Calculated properties

[PBEsol] O6ScY3 (#146), +1% isotropic strain within the (10-10) plane (remark: doubtful): hole mass (harmonic mean over directions) = 2.342 m_e
[PBEsol] double perovskite Cl6Cs2NaY (remark: doubtful): hole mass (harmonic mean over directions) = 1.730 m_e
[LDA] GeO6Si2 (#5), +0.5% isotropic strain within the (100) plane (remark: doubtful): hole mass (harmonic mean over directions) = 3.528 m_e
[AM05] Cs2F6NaSc (#225) (remark: doubtful): hole mass (harmonic mean over directions) = 3.199 m_e